Computed values

When Rb2Sc2P2S (space group I4/mmm) is calculated with r2SCAN, the E_f is -1.16 eV per atom. We ran r2SCAN on Nb2CoSb (space group P21/m) and found that its E_f is -0.13 eV per atom. When MgIn2SeSTe2 (space group Pc) is calculated with HSE06, the E_f is -0.74 eV per atom. When Ti3Ru2Cu (space group P4/mmm) is calculated with vdW-DF (remark: doubtful: it includes the strain energy of another functional's geometry), the E_f is -0.51 eV per atom. We ran MACE-MPA-0 (machine-learned potential) on Mg3NbAu4 (space group P4/mmm) and found that its E_f is -0.44 eV per atom. When Pb4CdSnS6 (space group P2/m) is calculated with PET-OMat-S (machine-learned potential), the E_f is -0.51 eV per atom. When CuNiPt2 (space group P-1) is calculated with PBEsol, the E_f is -0.07 eV per atom. When NaSnTe2 (space group I4/mcm) is calculated with r2SCAN, the E_f is -0.53 eV per atom.